{"compound": "fluorine substituting for oxygen in amorphous indium gallium zinc oxide (In:Ga:Zn = 10:1:1)", "method": "HISS", "remark": "a learned potential made the glass; not checked against measurements", "site-to-site spread (1σ) in the reaction energy of filling V_O from ½F2 (empty q = +2, filled q = +1, EF at the CBM) [eV]": 0.30}